Sr3Ta2O8 (No. 88) was studied in HSE06 hybrid DFT, where its calculated minimum direct band gap equals 5.76 eV, its calculated Eg (with SOC) equals 5.75 eV, its mass per unit volume equals 6.64 g/cm³ and its E_hull (compound itself excluded from the hull) equals 55 meV atom⁻¹.